Simulation summary

At the RPBE level, Co substituting for Al at the Σ5 (310)[001] symmetric tilt grain boundary in CsCl-type RuAl (one solute atom per 0.84 nm²) (remark: not checked against measurements) shows a segregation energy from a substitutional site in bulk RuAl (negative if bound) (most stable site) of -0.44 eV.
At the optB88-vdW//rev-vdW-DF2 level, the surface reaction MoOCl4* + Si* ⟶ MoOCl3* + SiCl* on the Mo(321) slab (remark: this method puts whole depositions too far uphill) shows a reaction energy (each species adsorbed separately) of -0.24 eV.
At the r2SCAN ΔSCF on r2SCAN+rVV10 geometries level, a surface Co atom (bonded to 9 Co, and to 2 F of the adsorbate; 0.2 Å above the adsorbate-free surface's top heavy atom; one of 2 alike) beside the adsorbed product of the step MoF6 → MoF5* + F* on clean (0001) surface of cobalt (coverage 1.19 per nm²) (remark: its lab check passed, but had no case like this; its calibration, in a metal, may not carry over; the product may have lower forms; about the mean of a spin-split line) shows a core-level Co 2p3/2 binding energy (from the Fermi level, calibrated to one measured line) of 778.33 eV.
According to HSE06 on r2SCAN+rVV10 geometries, a nonpolar o-phase (Pbcn) HfO2 (100) film with 5 layers of metal ions and vacuum on both sides (indexed on a 4.9 × 5.7 × 5.2 Å cell, bare) (remark: this method missed its lab check; the k-mesh can miss a band edge) has an ionisation energy (from the bulk band edge, mean of both faces) of 8.88 eV.
According to PBE0-D3(BJ)//ωB97X-D3(BJ), the gas-phase ligand exchange MoH2Cp2 + BCl3 → MoHCp2Cl + BHCl2 (remark: not checked against measurements) has a reaction enthalpy at 298 K of 15.8 kJ/mol.
At the harmonic transition-state theory on rev-vdW-DF2 level, the step in which adsorbed Al(CH3)3 and adsorbed IrF6 react to give adsorbed Al(CH3)3F and adsorbed IrF5 on Al/Ir-terminated IrAl(110) (remark: this method missed its lab check on barriers; the barrier may be far too high, as the path may not begin at the reactant's lowest pose; only an estimate, as no saddle converged) shows a log10 of the backward rate constant in s⁻¹ (300 °C, per site at unit coverages) of -18.0.
According to r2SCAN meta-GGA, wurtzite GaN alloyed with Sc at 25% of the cation sites ((0001) film at -2% biaxial strain, one quasi-random Ga36Sc12N48 cell, uniform polarization reversal through the layered hexagonal structure) (remark: not checked against measurements) has a switching barrier of 498.7 meV per formula unit and an energy of the reversed state relative to the start, with the dopants left in place of 1.6 meV per formula unit.
At the r2SCAN molecular dynamics level, the recoil ejection of SiF3 from the surface of Si0.5Ge0.5(100)-(2×1), with one H on each dimer atom, then modified (H replaced by F: 4.9 per nm²) (kick along the outward normal to the group SiF3 as a whole, which has 1 Si-Ge bond to the surface and whose Si lies 0.89 Å below the highest atom, 1.22 nm² cell at 0 K) (remark: not checked against measurements; the threshold for a recoil of one of its atoms alone could be quite different) shows a threshold recoil energy of 3.94 eV and a ratio of the threshold recoil energy to the frozen-atom removal energy of 1.36.
At the r2SCAN+rVV10 level, calcium and vanadium co-doped AlN, hexagonal BN-like polymorph with planarity enforced, 4.17% and 2.08% of cation sites respectively (stress-free, one quasi-random Al45Ca2VN48 cell) shows an effective coordination number of Al of 4.6, a mean bond length of Al of 1.950 Å, an effective coordination number of Ca of 5.0, a mean bond length of Ca of 2.199 Å, an effective coordination number of V of 4.4 and a mean bond length of V of 1.883 Å.
According to DFT (PBEsol), hafnium solute on a ruthenium site at an edge ⟨a⟩ dislocation on the basal plane of ruthenium in P63/mmc (Burgers vector 1/3⟨11-20⟩, line along ⟨1-100⟩, glide plane (0001), one defect per 9.3 Å of line) has a distance from Hf to its nearest atom (at the core) of 2.57 Å, a Löwdin charge of Hf (at the core) of 0.09 e, a distance of its best site from the core's centre of 1.8 Å and an excess Voronoi volume of its best site in the clean core of 8.9 %.
According to r2SCAN meta-GGA, an O atom (bonded to 2 In, 1 Ga and 1 Zn; 3.75 Å from the defect) at an O vacancy (charge +2; the missing O was bonded to 1 In, 1 Ga and 1 Zn; nearest metals In at 2.1 Å, Ga at 2.3 Å, Zn at 2.4 Å, In at 3.0 Å and In at 3.4 Å) in amorphous InGaZnO4 (a-InGaZnO4) (remark: such values missed their lab check; a learned potential made the glass) has a quadrupole coupling C_Q of ¹⁷O of -1.92 MHz and a field-gradient asymmetry η of 0.38.
According to r2SCAN+rVV10, initially clean Al(110) after adsorption of 26.7 O atoms per nm² (0.90 nm² cell) (remark: a rebuilt layer, which a real surface needn't reach) has a mean Bader charge before the modification (lifted surface Al bonded to 4 O of the added atoms) of -0.01 e, a mean Bader charge after the modification (lifted surface Al bonded to 4 O of the added atoms) of 2.58 e, a mean length of the intact back bonds to Al before the modification (lifted surface Al bonded to 4 O of the added atoms) of 2.788 Å and a mean length of the intact back bonds to Al after the modification (lifted surface Al bonded to 4 O of the added atoms) of 2.928 Å.
According to LAK + Landauer transport, Al at the Σ13 (431)[-111] symmetric tilt grain boundary in fcc Cu (substituting for Cu, 1.02 solute atoms per nm²) (remark: the same calculation in r2SCAN missed its lab check on pure metals' clean boundaries; may not be converged) has a specific resistance added to the clean boundary's of 0.001 fΩ m², a specific resistance of 0.147 fΩ m², a mean electron reflection probability of 14.5 % and a Landauer conductance per area of 0.9867 ×10¹⁵ S/m².
At the PBE0-D3(BJ) level, gaseous Zr(MeCp)(NEtMe)3 shows a shortest Zr-C distance (centre to ligand) of 2.532 Å, a longest Zr-C distance (centre to ligand) of 2.563 Å, a shortest Zr-N distance (centre to ligand) of 2.050 Å, a longest Zr-N distance (centre to ligand) of 2.079 Å, an intrinsic atomic orbital charge on the central Zr of 1.35 e and a Bader charge on the central Zr of 2.32 e.
According to PBEsol ΔSCF on r2SCAN geometries, Zr on Ti's site in tetragonal SrTiO3 in I4/mcm (charge 0, atom: Sr with 12 O at 2.63 to 2.92 Å, 3.4 Å from the defect) (remark: such values missed their lab check, which had only other elements) has a core-level Sr 3d binding-energy shift (relative to the perfect crystal) of 0.06 eV.
According to r2SCAN meta-GGA, a Zn atom (neighbours O at 1.89, 1.89 and 1.93 Å; H at 1.86 Å; nearest metal Zn at 2.86 Å; 1.86 Å from the defect) at interstitial H (charge 0; as H on metal; nearest metals Zn at 1.7 Å, Zn at 1.9 Å, Zn at 2.7 Å, In at 2.8 Å and Zn at 2.8 Å) in non-crystalline In–Ga–Zn oxide with [In]:[Ga]:[Zn] = 1:3:2 (remark: a learned potential made the glass; the isotropic part lacks core polarization; this form is never the stable one in HSE06) has an isotropic ⁶⁷Zn hyperfine coupling of -37.4 MHz, a principal ⁶⁷Zn hyperfine value (smallest in size) of -27.3 MHz, a principal ⁶⁷Zn hyperfine value (middle in size) of -37.0 MHz and a principal ⁶⁷Zn hyperfine value (largest in size) of -47.8 MHz.